DFT results

## PbZrP2O8 in P-3m1, on the lattice of BaZrP2O8
r2SCAN results
remark: without LO-TO splitting
highest Γ-point phonon frequency: 1177 cm⁻¹

## YAgTe2 in Pmm2
SevenNet-l3i5 (machine-learned potential) results
remark: without LO-TO splitting
highest Γ-point phonon frequency: 166 cm⁻¹

## BaMgAg2 in R-3m
AM05 results
remark: without LO-TO splitting
highest Γ-point phonon frequency: 250 cm⁻¹

## Hg₃Mg₃Se₅Te in P3m1, #156, on the lattice of Cd3Hg3Se5Te
r2SCAN results
remark: without LO-TO splitting
highest Γ-point phonon frequency: 284 cm⁻¹

## ordered Cd₀.₅Hg₀.₂₅Zn₀.₂₅S in R3m, #160
PBEsol results
remark: without LO-TO splitting
highest Γ-point phonon frequency: 321 cm⁻¹

## A15 V3Pt in Pm-3n, +2.4% biaxial strain in the (001) plane, other dimensions held
HSE06 results
remark: without LO-TO splitting
highest Γ-point phonon frequency: 278 cm⁻¹

## ordered Al₀.₅Ga₁.₅SSe₂ in Cm, #8
PBEsol results
remark: without LO-TO splitting
highest Γ-point phonon frequency: 471 cm⁻¹

## SnHfO₄ in C2/m, #12
PBEsol results
remark: without LO-TO splitting
highest Γ-point phonon frequency: 745 cm⁻¹